First-principles data

## α′-Ag3In, (311)-oriented surface, 7.5 Å film
rMS-RPBEl results
remark: doubtful
DOS within ~0.2 eV of EF: 0.370 states/eV per atom